Computed values

BLYP gives SrCaAlTaO6 (F-43m) an average electron effective mass of 0.80 m₀.

r2SCAN+SOC predicts that Li₄Br₂IClF₄ (No. 38) has a formation energy from the elements of -1.97 eV atom⁻¹.